{"formula": "Hf2ZrAg intermetallic", "sg": "P4/mmm", "xc": "r2SCAN", "electrical resistivity at 300 K [uOhm cm]": 42}
{"formula": "In3Ga2As2Sb3", "sg": "R3m", "xc": "r2SCAN", "remark": "without LO-TO splitting", "maximum zone-center phonon frequency (no LO-TO splitting) [1/cm]": 246}
{"formula": "silver strontium tin chloride Ag2SrSnCl6", "sg": "R3", "xc": "MACE-MPA-0 (machine-learned potential)", "volume per atom [Å³/atom]": 29}
{"formula": "ReMo2Mn intermetallic", "sg": "F-43m", "xc": "r2SCAN", "remark": "not the ground state; doubtful", "crystal density [g/cm^3]": 12.15, "nearest-neighbor distance averaged over all atoms [angstrom]": 2.678, "length of lattice vector a [angstrom]": 6.186, "mean Re-site bond distance (CN = 8) [angstrom]": 2.678}
{"formula": "CdIn2SiO6", "sg": "R-3", "xc": "PBEsol", "elastic tensor component C13 [GPa]": 73.20, "elastic tensor component C33 [GPa]": 248.8, "elastic tensor component C44 [GPa]": 54.76, "polycrystalline Poisson's ratio ν (Hill average)": 0.303, "aggregate compressional wave velocity VP [km s⁻¹]": 6.118, "speed of sound (shear waves, polycrystal) [km s⁻¹]": 3.250}
{"formula": "CdZn3S3Te", "sg": "P3m1", "case": "at 1 GPa", "xc": "HSE06", "calculated min. direct gap [eV]": 1.147}
{"formula": "AgBiF4", "sg": "I41/amd", "xc": "SevenNet-l3i5 (machine-learned potential)", "ΔEf [eV atom⁻¹]": -2.0}
{"formula": "MgZn3Y2Si4", "sg": "Fmmm", "xc": "HSE12", "calculated band gap [eV]": 0.0}